* bixbyite indium oxide, nearest-neighbor Mg_In–F_i pair, charge -1, spin 1/2, on the In site with 6 O at a mean 2.18 Å, about C1 symmetry, nucleus: O with 3 In at 2.12 to 2.18 Å and 1 Mg at 2.19 Å, 2.61 Å from the atom with the most spin: PBEsol on HSE06 geometries (remark: a lower, rearranged state exists) ¹⁷O Fermi contact term -14.3 MHz, ¹⁷O dipolar hyperfine coupling T (A∥ = a_iso + 2T) -21.2 MHz, e²qQ/h for ¹⁷O 1.48 MHz, integrated spin magnetization in the atom's Voronoi volume 0.134 electrons
* cubic gallium arsenide, W_i, charge +2, spin 1, about C3v symmetry, nucleus: W with 4 Ga at 2.56 to 2.69 Å and 6 As at 2.78 to 2.85 Å, part of the defect and with the most spin: PBEsol on HSE06 geometries (remark: transition-metal guests' couplings missed their lab check; the orbital term is left out, and may be large; the isotropic part lacks core polarization) anisotropic ¹⁸³W hyperfine coupling constant b (A∥ = a + 2b) -9.30 MHz
* cubic SrTiO3 (Pm-3m) with F on 4.17% of the O sites (2.1×10²¹ cm⁻³), periodic array of neutral dopants, at the undoped r2SCAN lattice, no spin-orbit coupling: LAK on r2SCAN geometries (remark: not checked against measurements; forms that distort the whole host were lower) shift on doping of the fourth-lowest level into which the valence band edge splits 0.006 eV, spectral weight of the fourth-lowest level into which the valence band edge splits 33 %
* Si(001) surface with a 2×1 surface unit cell and Cl termination, reaction SiH4(g) + Cl* → H* + SiH3Cl(g) (exchange with a surface group; the two bonds swap partners) at a surface Ge atom next to Ge, cell cross-section 2.36 nm² parallel to the surface: rev-vdW-DF2//r2SCAN+rVV10 (remark: not checked against measurements; a higher saddle may lie on the way; other bonds change too; the saddle covers only a later part of the step; the saddle covers only part of the step) barrier for the back reaction of the adsorbed products 1.22 eV
* bare TiN(111), ending in Ti, etch step CHF3(g) → CHF2 (on 3 Ti) + F (on 3 Ti) (CHF3 breaking its C-F bond), 0.93 nm² cell: r2SCAN+rVV10 (remark: its electronic state is in doubt; r2SCAN+rVV10's magnetism here may be an artefact) ΔE_ZPE for the reaction, from isolated reactants to product -0.11 eV
* amorphous Hf2Si2O5N2, reaction Si-N + HCl → Si-Cl + H-N of one molecule with one Si-N bond, at one 1.75 Å bond picked for a low transition state, with the attacked Si bonded to 2 O and 2 N, and the leaving N to 3 Si at angles of 110° and 120° to the bond, at the transition state: r2SCAN+rVV10 (remark: a learned potential made the glass; other bonds change too; the attacked bond doesn't fully break; a higher saddle may lie on the way) ν_imag (rest of the glass frozen) 900 cm⁻¹, Si(attacked)–N(leaving) distance 1.80 Å, d(Si–Cl) between the attacked atom and the Cl from the molecule 3.12 Å, Cl(molecule)–H(transferred) distance 1.53 Å, distance between the leaving N and the transferred H 1.42 Å
* orthorhombic dimolybdenum carbide [Pbcn], vacancy-mediated iridium diffusion, substituting for Mo, with an Mo vacancy partner, cell setting a < c < b, rich conditions bounded by the elemental phases or by spontaneous vacancy formation, other compounds neglected: optB86b-vdW on r2SCAN geometries (remark: the same calculation in r2SCAN missed its lab check; diffusion in real samples may be far faster) E_a for diffusion, equilibrium c_v, Mo-rich 5.03 eV, E_a for diffusion, equilibrium c_v, C-rich 4.75 eV
* amorphous In-Ga-Zn oxide (In:Ga:Zn = 1:1:4), In atom (bonded to 6 O; to 5 O without the defect; 3.49 Å from the defect) at interstitial H (charge -1; as a hydroxyl; nearest metals Zn at 2.3 Å, Zn at 2.5 Å, Zn at 2.5 Å, Zn at 2.6 Å and Zn at 2.9 Å): r2SCAN meta-GGA (remark: not checked against measurements; a learned potential made the glass; metals trap two of the electrons, and in HSE06 such forms are almost never as stable as charge +1; includes a lasting rearrangement of the glass; without the cell's charged background, about 0.2 eV higher per unit of positive charge; with the core hole its sign may differ) initial-state indium 1s core-electron binding energy minus its mean value in the film without defects -0.28 eV, initial-state In 1s core-level binding energy shift relative to the same atom in the defect-free structure -0.36 eV
* amorphous In-Zn oxide (In:Zn = 1:1), In atom (bonded to 5 O; to 6 O without the defect; 3.53 Å from the defect) at an O vacancy (charge +2; the missing O was bonded to 3 In and 1 Zn; nearest metals In at 2.0 Å, Zn at 2.2 Å, In at 2.4 Å, In at 2.5 Å and In at 3.5 Å): r2SCAN meta-GGA (remark: not checked against measurements; a learned potential made the glass; without the cell's charged background, about 0.2 eV higher per unit of positive charge; with the core hole its sign may differ) initial-state indium 1s core-electron binding energy minus its mean value in the film without defects 0.67 eV, initial-state In 1s core-level binding energy shift relative to the same atom in the defect-free structure -0.01 eV
* transfer of one H atom from adsorbed cyclo[C(CHCH3)CHCHCHCH] to the surface, giving cyclo[C(CHCH2)CHCHCHCH]*, on the aluminum-terminated (100) facet of NiAl: RPBE//rev-vdW-DF2 (remark: not checked against measurements) energy of reaction with all species adsorbed separately -0.23 eV
* adsorbate-free Cu(111), reaction Et* + H* → C2H6 (ligand's removal by adsorbed hydrogen; following C2H6 → Et* + H*), cell cross-section 0.88 nm² parallel to the surface: r2SCAN+rVV10 (remark: not checked against measurements) ΔE‡ 0.72 eV, barrier for the back reaction of the adsorbed products 1.39 eV
* polar orthorhombic hafnium oxide [Pca2_1], Zr_Hf, charge -1, spin 1/2, about C1 symmetry, nucleus: Hf with 7 O at 2.06 to 2.22 Å, 3.51 Å from the atom with the most spin: PBEsol on HSE06 geometries (remark: hardly checked against measurements for such a metal; the electron may be partly the host's own; the isotropic part lacks core polarization) isotropic hyperfine coupling constant of ¹⁷⁷Hf 27.2 MHz, axial part (A∥ − A_iso)/2 of the ¹⁷⁷Hf hyperfine tensor -0.96 MHz
* amorphous InGaZnO4 bearing 6.9 OH groups per square nanometer, surface O atom (bonded to H, and to Zr of the adsorbate; accepting an H bond from O, donating an H bond to O; 1.5 Å below the adsorbate-free surface's top heavy atom) beside the adsorbed product of the step O-H* + O-Zr(NMe2)3* → (O)2Zr(NMe2)2* + HNMe2 (earlier: Zr(NMe2)4 binds at O-H and loses NMe2 as HNMe2), θ = 0.86 nm⁻²: PBEsol ΔSCF on r2SCAN+rVV10 geometries (remark: its lab check passed, but had no case like this; one small patch, and a learned potential made the glass; the surface is metastable, as it has a lower form; the product may have lower forms) O 1s core ionization energy (relative to the vacuum level of the surface with no adsorbate, calibrated using one experimental peak) 535.12 eV, O 1s core-level shift with respect to the substrate line 0.47 eV
* wurtzite AlN(0001) film sandwiched between two Pt(111) electrodes under short-circuit boundary conditions, 8 cation planes thick, fcc Pt strained to fit the film, single domain, with 1/3 F added for each outermost cation at its top interface, polarized away from the top interface: LDA on r2SCAN+rVV10 geometries (remark: the same calculation in HSE06 missed its lab check; an interface reacted) electron Schottky barrier height with polarization pointing away from the interface 2.69 eV, φ_Bn at the interface where P points from the film into the electrode 3.10 eV, p-type SBH (polarization away from the interface) 1.65 eV, hole injection barrier at the electrode to which the polarization points 1.24 eV
* quartz (silica) [P3_221], nearest-neighbor F_O–Mg_Si pair, energetically preferred configuration in each charge state: DD-r2SCAN (remark: the supercell may bias an open shell's anisotropy; not checked against measurements) slope of the defect formation energy versus biaxial strain in the (001) plane (tensile positive) for charge state 0 -46 meV/%, minimum ∂E_form/∂ε over orientations, uniaxial tension along [100] with lateral relaxation, charge state 0 -27 meV/%, highest slope of formation energy vs. tensile strain among defect orientations, uniaxial stress along [100], charge 0 -5 meV/%
* polar orthorhombic (Pca21) Hf0.5Zr0.5O2 with Ga on 12.5% of the cation sites and compensating vacancies on 3.12% of the O sites, (001) film at -2% biaxial strain, one quasi-random Hf14Zr14Ga4O62 cell, uniform polarization reversal through the tetragonal structure: r2SCAN+rVV10 (remark: not checked against measurements; the tetragonal structure is distorted) polarization switching barrier 102.3 meV per formula unit, energy of the switched state referenced to the as-built state, dopants staying on the same sites 71.9 meV per formula unit, spontaneous polarisation along c, taken as half the switched charge 45.9 μC cm⁻²
* hexagonal rhenium [P6_3/mmc], free-standing 0.48 nm thick (10-10) film, conduction along [0001] at 300 K, 4 layers of atoms, each face ending in Re and cut 0.80 Å above the layer beneath: RPBE on rescaled r2SCAN geometries (remark: not checked against measurements) width-normalized ballistic conductance at ΔE_F = -0.2 eV 8.17 G₀/nm, width-normalized ballistic conductance at ΔE_F = -0.1 eV 7.38 G₀/nm, width-normalized ballistic conductance at ΔE_F = +0.1 eV 7.23 G₀/nm, width-normalized ballistic conductance at ΔE_F = +0.2 eV 8.01 G₀/nm
* interstitial Re in amorphous Ru50Ti50, relaxed from the largest voids, site-averaged: RPBE on r2SCAN geometries (remark: not checked against measurements; a learned potential made the glass) dissolution energy relative to bulk Re 0.86 eV
* amorphous InZnO_x (In/Zn = 1/3), In atom (with a share of the trapped electrons; neighbours O at 2.20, 2.25, 2.26, 2.27 and 2.38 Å; nearest metal Zn at 2.72 Å; 2.13 Å from the defect) at an O vacancy with one H 3.5 Å away (charge -1; as H on metal; the missing O was bonded to 1 In and 3 Zn; the metals nearest to the vacant site are Zn at 1.5 Å, Zn at 2.0 Å, Zn at 2.1 Å, In at 2.1 Å and In at 3.5 Å): r2SCAN meta-GGA (remark: not checked against measurements; a learned potential made the glass; it may ionize in a larger cell; metals trap two of the electrons, and in HSE06 such forms are almost never as stable as charge +1; without the cell's charged background, about 0.2 eV higher per unit of positive charge; with the core hole its sign may differ) initial-state indium 1s core-electron binding energy minus its mean value in the film without defects 0.16 eV, initial-state In 1s core-level binding energy shift relative to the same atom in the defect-free structure 0.08 eV
* HCO on the (0001) surface of ruthenium precovered with 5.9 CO species per nm², 1.02 nm² of surface per periodic cell: rev-vdW-DF2 (remark: an adsorbed state may be short-lived) net charge of the adsorbed species by Bader analysis -0.49 e, adsorption-induced work function change -0.01 eV, harmonic ν_max of the adsorbate 2902 cm⁻¹
* aqueous cleavage of the Si-N bond of SiCl(OH)2-NHSiH3 (a cluster model of nitride with leftover Cl) by HO2⁻ (keeping its O-O bond), 3 additional explicit water molecules, 1 M etchant, associative mechanism: ωB97M-V/SMD//B3LYP-D4 (remark: this method missed its lab check) reactant complex (RC) electronic energy relative to infinitely separated reactants -86.6 kJ/mol, electronic energy of the Si–O bond-forming first transition state with respect to the separated reactants -51.6 kJ/mol, electronic energy of the first intermediate (adduct) relative to the separated reactants -107.0 kJ/mol, electronic energy of the hydrogen-transfer transition state (TS2) referenced to the infinitely separated reactants -37.2 kJ/mol, electronic energy change on forming the second intermediate (an adduct) from the isolated reactants -72.1 kJ/mol, E_elec(TS3, H transfer) − ΣE_elec(isolated reactants) -47.4 kJ/mol
* additional N atom in a-Ta50Si20N30, averaged over the simulated samples: r2SCAN on a learned potential's geometries (remark: exchange with the host's own atoms wasn't searched, and may be easier; a learned potential made the glass) mean hop length along the easiest endless path 1.5 Å
* interstitial C near the interface of SiO2 on 4H-SiC(1-100), 6.2 Å into the 4H-SiC from interface 2, bonded to 1 C + 2 Si at charge +2, bonded to 4 Si at charge -2, Fermi level at the VBM of 4H-SiC, against graphite: HISS (remark: one site in one model; the defect moves or rebonds away from this site; not checked against measurements) E_f (q = -2) 12.63 eV
* As_Ga defect in a free-standing GaSe monolayer: r2SCAN+rVV10 + SOC (remark: such values missed their lab check) ε(2+/+) − E_v -0.21 eV, E_c − ε(2+/+) 2.78 eV, ε(+2/+1) − E_vac -6.27 eV, ε(+/0) − E_v 0.44 eV, donor ionization energy (+/0) 2.12 eV, ε(+1/0) − E_vac -5.61 eV
* amorphous mixed oxide of indium, gallium and zinc in the atomic proportions 2:1:2, Ga atom (bonded to 4 O; 3.59 Å from the defect) at interstitial H (charge -1; as a hydroxyl; nearest metals In at 2.7 Å, Zn at 2.7 Å, Zn at 2.7 Å, Ga at 2.9 Å and Zn at 3.0 Å): r2SCAN meta-GGA (remark: not checked against measurements; a learned potential made the glass; metals trap two of the electrons, and in HSE06 such forms are almost never as stable as charge +1; includes a lasting rearrangement of the glass; without the cell's charged background, about 0.2 eV higher per unit of positive charge; with the core hole its sign may differ) initial-state gallium 1s core-electron binding energy minus its mean value in the film without defects -0.01 eV, initial-state Ga 1s core-level binding energy shift relative to the same atom in the defect-free structure 0.01 eV
* wurtzite gallium nitride, nearest-neighbor Al_Ga–Cd_Ga pair, charge 0, spin 1/2, about Cs symmetry, nucleus: Ga with 4 N at 1.94 to 1.95 Å, 3.52 Å from the atom with the most spin: r2SCAN on HSE06 geometries (remark: the isotropic part lacks core polarization; in a test radical the isotropic part was over 25% off the all-electron value) ⁶⁹Ga isotropic hyperfine coupling -18.7 MHz, ⁶⁹Ga anisotropic hyperfine parameter b (A∥ = a + 2b) 0.51 MHz
* β-Si3N4(0001) with NH2 and NH coverages of 6.0 and 6.0 nm⁻², loss peak (mostly the N-H stretch of weakly hydrogen-bonded NH bonded to two Si) in the infrared difference spectrum (after less before, reacting groups only, field normal to the surface, 20 cm-1 line width) of the step Ru(chd)(CO)3 → Ru(chd)(CO)2* + CO (chd = 1,3-cyclohexadiene), cell covering 1.5 square nanometres: r2SCAN+rVV10 (remark: not checked against measurements; the product may have lower forms) IR intensity loss per cell (equivalent single line of the same peak height) 12 km/mol
* SiMe3(NHSiMe3) adsorbed on Si(111), with one Cl on each top Si atom, adsorbed without dissociation, 0.87/nm²: r2SCAN+rVV10 (remark: not checked against measurements) adsorption energy, defined as E(adsorbate/surface) − E(surface) − E(free adsorbate) -0.45 eV
* Si diffusion along the coincidence interface of Cu(111) with β-Si3N4(0001), matched at 9:1 surface cells, rotated by 0°, Si3N4 strained by -0.3% and -0.3%: DFT (PBEsol) (remark: the same calculation in r2SCAN missed its lab check; an idealized interface) segregation energy referenced to the solute's lowest-energy site in bulk Cu (negative values favor segregation) -0.26 eV
* the gas-phase dissociative ionization e⁻ + AsCl2(SMe) → AsCl2 + SMe⁺ (rearranged) + 2 e⁻: CCSD(T)//ωB97X-D3(BJ) (remark: not checked against measurements) 0 K thermochemical threshold energy 10.37 eV
* SiCl4* dissociation into SiCl3* and Cl* on Si-terminated Mo3Si(110) with 14.8 preadsorbed F atoms per nm², 1.35 nm² of surface per periodic cell: harmonic transition-state theory on rev-vdW-DF2 (remark: this method missed its lab check on clean surfaces' barriers; the surface itself rearranges; the layer has a lower arrangement that the search missed; the barrier may be too high, as the path starts above the reactants' lowest state; the layer rearranges into a higher form than its reference, and a lower one may exist; may include a further rebuilding of the surface; no saddle was found on the path) log10 of the forward rate coefficient in s⁻¹ at 200 °C -11.2, log10 of the forward rate coefficient in s⁻¹ at 300 °C -7.0, log10 of the forward rate coefficient in s⁻¹ at 400 °C -4.0
* amorphous mixed oxide of indium, gallium and zinc in the atomic proportions 1:4:1, H that isn't a hydroxyl's at an O vacancy holding one H (charge 0; with one electron trapped on metals): HSE06 on r2SCAN geometries (remark: not checked against measurements; a learned potential made the glass; such forms are almost never the stable ones; most sites may ionize in a larger cell; some sites aren't minima in HSE06; some sites have a separate and much higher structure than the next lower charge's) a_iso(¹H), mean of 3 sites with 1 In and 1 Ga bonded 50 MHz